## WCl5 on an otherwise clean Pt(111) surface, coverage 0.94 per nm², intact
rev-vdW-DF2 results
shortest W_ads–Pt_surf bond distance: 2.52 Å